CuCdAlTe$_3$(100) (No. 8) by r²SCAN (remark: may be polar) -> surface energy 0.37 J/m²